Simulation summary

| crystal | method | remark | result |
|---|---|---|---|
| 1T-TiS2 monolayer, free-standing, with adjacent upper-face and lower-face S vacancies at minimum separation and one In atom | rev-vdW-DF2 on r2SCAN+rVV10 geometries | not checked against measurements; the empty opening is metastable; assumes that the spin changes freely | penetration barrier through the sheet from the landing site 1.79 eV |
| Ir adatom on free-standing bicrystalline graphene with a pentagon-heptagon tilt boundary, θ = 21.8° | RPBE on r2SCAN+rVV10 geometries | not checked against measurements | penetration barrier through the sheet from the landing site 3.37 eV |
| one Cd atom on free-standing graphene with a divacancy whose 4 rim atoms are each terminated by one H | HSE06+rVV10 on r2SCAN+rVV10 geometries | not checked against measurements | penetration barrier through the sheet from the landing site 4.04 eV |
| one Mo atom on free-standing monolayer 1H-MoSe2 with one Mo vacancy | RPBE on r2SCAN+rVV10 geometries | not checked against measurements; a trap on the path costs more to leave; leaving the opening costs more | penetration barrier through the sheet from the landing site 0.05 eV |
| lone potassium atom on a free-standing one-layer 1H-TaS2 membrane with one vacant S column (two S atoms missing) | rev-vdW-DF2 | not checked against measurements | penetration barrier through the sheet from the landing site 4.34 eV |
| individual Cu atom on a free-standing 1H-MoTe2 monolayer in which O occupies one Te site of the upper Te plane | HSE06+rVV10 on r2SCAN+rVV10 geometries | not checked against measurements | top-to-bottom penetration barrier (Eb) from the as-landed adsorbed state 0.99 eV; ΔE‡ for upward passage through the sheet, relative to the landing site on the lower face 1.02 eV |
| Fe adatom on a free-standing h-BN monolayer with a 21.8° 5-7 grain boundary with N-N bonds | rev-vdW-DF2 on r2SCAN+rVV10 geometries | not checked against measurements; a trap on the path costs more to leave; from below, a trap on the path costs more to leave | top-to-bottom penetration barrier (Eb) from the as-landed adsorbed state 0.86 eV; ΔE‡ for upward passage through the sheet, relative to the landing site on the lower face 0.94 eV |
| isolated In atom on defective free-standing ML 1T-ZrS2 (one V_S, upper S sublayer) | HSE06+rVV10 on r2SCAN+rVV10 geometries | not checked against measurements; the saddle is unconfirmed | top-to-bottom penetration barrier (Eb) from the as-landed adsorbed state 3.31 eV; ΔE‡ for upward passage through the sheet, relative to the landing site on the lower face 3.20 eV |
| one Pd atom on free-standing monolayer 1H-MoS2 with two S vacancies, one in each face and as close as they can be, at 2% biaxial tension | r2SCAN+rVV10 | not checked against measurements | penetration barrier through the sheet from the landing site 2.49 eV |
| one sodium atom on an unsupported, defect-free hexagonal bilayer of SiO2 | RPBE on r2SCAN+rVV10 geometries | not checked against measurements | penetration barrier through the sheet from the landing site 0.84 eV |
| one Sb atom on free-standing monolayer h-BN with a four-atom hole (one N and its three neighbours) | r2SCAN+rVV10 | not checked against measurements; the top is a crossing of two electronic states; assumes that the spin changes freely; leaving the opening costs more | penetration barrier through the sheet from the landing site 0.07 eV |
| one Ni atom on free-standing pristine monolayer h-BN, at 4% biaxial tension | r2SCAN+rVV10 | not checked against measurements | penetration barrier through the sheet from the landing site 3.51 eV |